First-principles data

| compound | space group | case | functional | remark | elastic strain energy [meV atom⁻¹] |
|---|---|---|---|---|---|
| CuCo3 | P-3m1, no. 164 | under biaxial strain of +1.5% in the (11-20) plane | PBEsol | doubtful | 5.877 |